DFT results

Mn5Fe (P-6m2) | PET-OMat-S (machine-learned potential) | G_Hill 110.3 GPa | Hill-averaged Young's modulus 265.0 GPa | highest zone-center phonon frequency of the computed cell 292.9 cm^-1 | mixing enthalpy (reference states: Fe and Mn, both in space group P6/mmm) -12.07 meV/atom | VRH Poisson's ratio 0.201 | polycrystalline longitudinal sound velocity 5.907 km/s
MnFe2Co2 (010) (Fmmm), 7.9-Å-thick slab | MEAM (force field) | surface energy per unit area 2.06 J m-2
Ga2Al3As4Sb (Imm2), (010) surface, 8.2 Å film | HISS | calculated bandgap energy 1.62 eV
La2RuSi (11-20) (R3m), 10.4-Å-thick slab | PBEsol | surface energy per unit area 1.06 J m-2
Ir4InSe8 (I-4m2), neutral In self-interstitial, pure-element reservoirs, 26-atom supercell | HSE06 (remark: doubtful: it includes the strain energy of another functional's geometry) | E_f -1.34 eV
ScPd6Ga2 (C2/m) | r2SCAN+SOC (remark: doubtful: it includes the strain energy of another functional's geometry) | formation enthalpy -0.68 eV atom⁻¹
V3Ru (001) (Cmcm), 6.3-Å-thick slab | PBEsol | work function 4.79 eV
ordered Ga0.875Al0.125As (Cm), neutral As vacancy (site 8 of 8), pure-element reservoirs, 48-atom supercell | PET-OMat-S (machine-learned potential) | E_f 2.90 eV
VP2O7 (P2_1), Nb on the vanadium site, 1-in-4 replacement | r2SCAN+rVV10 (remark: doubtful: it includes the strain energy of another functional's geometry) | energy of substitution -1.59 eV
FrRb2Br3 (P-3m1) | r²SCAN | calculated widest band gap in the vicinity of the Fermi level 4.641 eV | calculated ε(lowest unoccupied) − ε(highest occupied) 4.641 eV
Pb3Te2Br2 (P-1) | r²SCAN | a-axis lattice constant 4.580 Å | lattice parameter b 7.920 Å | length of lattice vector c 7.956 Å | density 6.418 g/cm3 | average nearest-neighbor distance ⟨dNN⟩ 3.083 Å | average bond length from Te to its 5 closest atoms 3.203 Å
C40 chromium disilicide (0001), 12.6-Å-thick slab | rSCAN (remark: doubtful: it includes the strain energy of another functional's geometry) | surface energy per unit area 1.97 J m-2